Simulation summary

A Si atom (in C3H9Si; bonded to 3 C, and to O of the surface) of the adsorbed product of the step O-H* + SiMe3Cl → O-SiMe3* + HCl on hydroxylated monoclinic HfO2(-111), with 2.3 terminal OH and 2.3 bridging OH per nm² (coverage 0.76 per nm²) was studied in PBEsol ΔSCF on r2SCAN+rVV10 geometries (remark: its lab check passed, but had no case like this; the product may have lower forms), where its BE(Si 2p3/2) relative to E_vac of the surface prior to adsorption (single-line experimental calibration) equals 105.34 eV.
an Al_Hf + V_O complex at the (010)-plane 180° domain wall in Pca2₁ orthorhombic Hf0.5Zr0.5O2 (with the tetragonal pattern reversed and the polar layers in register, which is locally Pbca, cations ordered in planes that alternate along c, charge +1, defect at (0, 0, 0) and (-0.25, -0.25, 0.25) of the non-polar parent's cell, 3-fold O site, one defect per 53 Å² of wall) was studied in r2SCAN on r2SCAN+rVV10 geometries (remark: not checked against measurements; uncorrected for its images' field, which can attract the wall), where its binding energy of the defect to the domain wall, positive for attraction equals 0.039 eV and its defect energy offset between the two domains, magnitude equals 0.001 eV.
CH3C(CH3)C(CH3)CH3* → CH3C(CH2)C(CH3)CH3* + H* on Ru(0001) was studied in RPBE//rev-vdW-DF2, where its apparent activation energy relative to the gas-phase reactant equals 1.02 eV.
the aqueous cleavage of the Si-N bond of Si(NH2)3-NHCH3 (a cluster model of SiCN) by acid hydrolysis with H3O⁺ (3 further explicit waters, etchant at 1 mol/L, associative path) was studied in r2SCAN-D4/SMD//B3LYP-D4 (remark: this method missed its lab check), where its ΔG_RC relative to isolated reactants (T = 25 °C) equals -39.4 kJ mol⁻¹, its ΔG of TS1 for Si-O bond formation at 25 °C with respect to the separate reactants equals -14.2 kJ mol⁻¹, its ΔG(INT1, adduct) at 25 °C relative to separated reactants equals -31.1 kJ mol⁻¹, its TS2 free energy vs. free reactants (3 H transfers, 25 °C) equals -29.2 kJ mol⁻¹, its relative free energy at 25 °C of the adduct formed as the second intermediate, with the sum of the isolated reactants set to zero equals -102.7 kJ mol⁻¹ and its Gibbs free energy of TS3 (Si-N bond cleavage) relative to the separated reactants at 25 °C equals -59.9 kJ mol⁻¹.
Within LAK on r2SCAN geometries, a Zn atom (neighbours O at 1.94, 2.06 and 2.17 Å; H at 1.61 Å; nearest metal Zn at 2.89 Å; 1.61 Å from the defect) at an O vacancy holding two H (charge 0; as two H on metals; the missing O was bonded to 2 Ga and 2 Zn; nearest metals Ga at 1.8 Å, Zn at 2.1 Å, Ga at 2.7 Å, Zn at 2.7 Å and Zn at 3.6 Å) in InGaZnO4 (amorphous, low density, 5.24 g/cm³) (remark: such values missed their lab check; a learned potential made the glass; includes a lasting rearrangement of the glass) is found to have a QCC C_Q for Zn-67 of 25.4 MHz and an electric field gradient asymmetry parameter of 0.73.
Interstitial Cu in α-quartz SiO2 (space group P3221) (net spin 1 μB at charge 0 and 0 μB at charge -1, in a metastable form at charge 0) was studied in DD-r2SCAN (remark: one charge is never the lowest (negative U); such values missed their lab check), where its reorganisation energy λ for q = 0, starting at the q = -1 equilibrium geometry equals 1.17 eV, its Huang–Rhys factor in charge state 0, starting from the geometry of charge state -1 equals 38, its accepting-mode phonon energy ħΩ for charge state 0, along the 0/-1 configuration coordinate equals 24 meV, its reorganisation energy λ for q = -1, starting at the q = 0 equilibrium geometry equals 1.34 eV, its Huang–Rhys factor in charge state -1, starting from the geometry of charge state 0 equals 44 and its accepting-mode phonon energy ħΩ for charge state -1, along the 0/-1 configuration coordinate equals 24 meV.
A Rh_Zr center in polar orthorhombic zirconium(IV) oxide was studied in G0W0 from r2SCAN + r2SCAN relaxation energies (remark: less sure for a partly filled d or f shell; the host's gap may be too narrow; not converged with the cell's size; not checked against measurements), where its ε(0/-) − E_v equals 2.07 eV, its ε(-/2-) − E_v equals 3.64 eV and its ε(2-/3-) − E_v equals 4.08 eV.
Within HSE06 (relaxed in HSE06), a substitutional fluorine impurity (F_O) in amorphous In-Ga-Zn-O of composition In:Ga:Zn = 1:2:1 (parent site O, CN = 3: Ga (1.83 Å), In (2.06 Å), Zn (2.19 Å)) (remark: a learned potential made the glass; not checked against measurements; one site in one model; may include the glass's own relaxation; includes a lasting rearrangement of the glass) is found to have an E_c − ε(+/-) of -0.64 eV.
Within r2SCAN+rVV10, the reaction HBr(g) → HBr(surface, split or whole) on initially bare AlN(10-10) surface at HBr coverage of 4.3 nm⁻² (0.93 nm² surface cell) (remark: not checked against measurements) is found to have an average reaction energy from zero to this coverage of -3.59 eV and an average reaction energy from 3.2 per nm² to this coverage of -3.61 eV.
Within transition-state theory on r2SCAN+rVV10 (no better than guessing on published processes), the initial uptake of MoCl5 after the inhibitor butanal (100 Pa; a full layer wherever it stays) on bare Mo(110) surface versus a methylated amorphous SiO2 surface used to model SiOCH, with 2.8 Si-CH3 and 1.4 OH per nm² (precursor supplied at 10 Pa) (remark: this method missed its lab check on sticking probabilities; first steps on ideal surfaces, not a film's selectivity; one patch of a glass that a learned potential made; the limits are for a further step that takes 1 s or no time; the slab may have a lower form; this approach missed its lab check on selectivity; uptake on Mo(110) is rough) is found to have a lower bound on log10 of the ratio of uptake rates, Mo(110) to SiOCH, at 400 °C of 1.0, a lower bound on log10 of the ratio of uptake rates, Mo(110) to SiOCH, at 550 °C of -1.6, an upper estimate of log10 of the uptake rate on Mo(110) relative to SiOCH at 400 °C of 2.2 and an upper estimate of log10 of the uptake rate on Mo(110) relative to SiOCH at 550 °C of 1.9.
AlN:B (4.17 cat%), layered hexagonal structure with the layers fixed flat (epitaxially strained to the (0001) plane of the wurtzite phase at 0% biaxial strain, single Al46B2N48 SQS) was studied in HSE06 on r2SCAN+rVV10 geometries (remark: not checked against measurements), where its anion-aligned VBM shift from the wurtzite film equals 1.32 eV and its ΔE_c (conduction-band edge minus that of the wurtzite film, anion-referenced) equals 0.47 eV.
hcp Re (space group P63/mmc) was studied in r2SCAN + SOC (remark: not checked against measurements; the lattice has imaginary phonons at 295 K in one or more functionals), where its (ρ₀λ)_a, constant mean free path equals 8.37 ×10⁻¹⁶ Ω m², its ρ₀λ product along c (constant mean free path approximation) equals 7.15 ×10⁻¹⁶ Ω m² and its (ρ₀λ)_avg, average over transport directions, constant mean free path equals 7.92 ×10⁻¹⁶ Ω m².
Within r2SCAN+rVV10//rev-vdW-DF2, TiCl3 adsorbed on an aluminum-terminated γ-TiAl(110) slab (remark: the same calculation in rev-vdW-DF2 missed its lab check; the energy of spin polarization is rev-vdW-DF2's; the slab's lower magnetic state isn't used) is found to have a ΔE_ads (negative for stable adsorption) of -2.72 eV and an energy of formation from Ti(s), HCl(g) and H2(g) of -5.76 eV.
Within PBEsol, a random distribution of Si on the Mo sublattice of molybdenum (space group Im-3m) (c = 3.0/100 per lattice site) is found to have an RMS atomic displacement from lattice sites of 0.02 Å and a largest principal strain against the perfect crystal at equal volume (in any cell, uncertain by up to 2 points) of 0.1 %.
Within r2SCAN+rVV10, ZrCp(NMe2)3 adsorbed on Si(100)-(2×1), with one NH2 and one H on each dimer, and every NH2 on the same side of the row (not dissociated, surface concentration 0.85E14 cm-2) is found to have a surface distortion energy of 0.05 eV, an adsorbate preparation energy of 0.05 eV, an adsorbate-surface interaction energy E_int at the adsorbed geometry of -0.84 eV and a ΔE_c,nl on adsorption (nonlocal dispersion term) of -0.56 eV.
Within ωB97M-V//ωB97X-D3(BJ), gaseous CuCl(PF3) (name: chloro(trifluorophosphine)copper) is found to have a P 3p AO contribution to the excess-electron MO (optimized anion) of 62 %, a F 2p AO contribution to the excess-electron MO (optimized anion) of 22 %, a P 3s AO contribution to the excess-electron MO (optimized anion) of 5 % and a root-mean-square radius of the excess electron's orbital at the optimized anion geometry of 1.7 Å.
the reaction CH2NH* → CH2N* + H* on Cu(111) was studied in r2SCAN+rVV10//rev-vdW-DF2 (remark: the same calculation in rev-vdW-DF2 missed its lab check), where its activation energy from the adsorbed reactant equals 1.28 eV and its apparent activation energy relative to the gas-phase reactant equals 0.35 eV.
Within PBE0-D3(BJ)/SMD//B3LYP-D4, the aqueous cleavage of the Si-Si bond of SiH2(OH)-SiH2SiH3 (a cluster model of silicon) by OH⁻ (3 further explicit waters, etchant at 1 mol/L, associative path) (remark: this method missed its lab check; the change with temperature is unreliable) is found to have a log10 of the reaction rate per bond in 1/s from the Eyring equation at 80 °C with 1 M etchant of 4.9.
Within HISS, the (V_N–V_Si) defect complex in β-trisilicon tetranitride (N site type: 3 × Si at mean 1.73 Å, spin polarization 3 μB at q = +2 and 2 μB at q = +1) (remark: the same atoms are lower as another defect; the spin is unsure; such values missed their lab check) is found to have a vertical PL energy, conduction band electron captured by the defect at q = +2 of 4.76 eV, an E_abs for electron photoemission to the conduction band from q = +1 (vertical) of 6.62 eV and a vertical valence-band-to-defect transition energy, initial charge +2 of 1.86 eV.
Within r2SCAN+rVV10, initially bare RuAl(110), after adsorbing 16.0 N per nm² (1.00 nm² cell) (remark: a rebuilt layer, which a real surface needn't reach; r2SCAN+rVV10's magnetism here may be an artefact) is found to have a number of back bonds broken in the simulation cell of 39.
the gas-phase reaction Hf(NH2)(OMe)3 → Hf(NH2)(OMe)2 + OMe was studied in ωB97M-V//PBE0-D3(BJ) (remark: not checked against measurements), where its bond-breaking enthalpy at 298 K equals 483.3 kJ mol⁻¹, its ΔG_rxn at 298 K and 1 bar equals 435 kJ mol⁻¹, its ΔG_rxn at 500 K and 1 bar equals 398 kJ mol⁻¹ and its ΔG_rxn at 700 K and 1 bar equals 361 kJ mol⁻¹.
In1 Lu1 Pd1 (space group P-62m) (geometry optimized at the r²SCAN level) was studied in r2SCAN + SOC, where its mean Fermi velocity v_F equals 5.22 ×10⁵ m/s.
gaseous ZrH3 (name: zirconium trihydride) was studied in binary-encounter-Bethe (BEB) theory on Hartree-Fock orbitals with an ωB97M-V threshold (remark: not checked against measurements; Hartree-Fock's electronic state may differ from DFT's), where its total ionisation cross section σ_ion for 8 eV electrons equals 0.0457 Å², its total ionisation cross section σ_ion for 10 eV electrons equals 0.318 Å², its total ionisation cross section σ_ion for 12 eV electrons equals 0.809 Å², its total ionisation cross section σ_ion for 15 eV electrons equals 2.24 Å², its total ionisation cross section σ_ion for 20 eV electrons equals 4.05 Å² and its total ionisation cross section σ_ion for 30 eV electrons equals 5.87 Å².
Within harmonic transition-state theory on rev-vdW-DF2, the reaction SiN(C(CH3)(NCH3))(CH3)* → Me-amd* + Si* on Co/Si-terminated CoSi(100) (Me-amd: N,N'-dimethylacetamidinate) (remark: this method missed its lab check on barriers; no saddle, as the path falls straight to the products) is found to have a decadic logarithm of the forward rate coefficient in s⁻¹ at 200 °C of 12.1, a decadic logarithm of the forward rate coefficient in s⁻¹ at 300 °C of 12.3, a decadic logarithm of the forward rate coefficient in s⁻¹ at 400 °C of 12.4 and a common logarithm of the rate constant of the back reaction in s⁻¹ per site, at 300 °C and unit coverages of 7.1.
The (B_Si–V_C) defect complex in 4H-carborundum (space group P63mc) (4H polytype, charge 0, spin 1/2, on the hexagonal site of C and the quasi-cubic site of Si, about Cs symmetry, nucleus: Si with 4 C at 1.88 Å, 3.04 Å from the atom with the most spin) was studied in PBEsol on HSE06 geometries (remark: the isotropic part lacks core polarization), where its isotropic hyperfine interaction with the ²⁹Si nucleus equals -22.1 MHz and its ²⁹Si dipolar hyperfine coupling T (A∥ = a_iso + 2T) equals -1.93 MHz.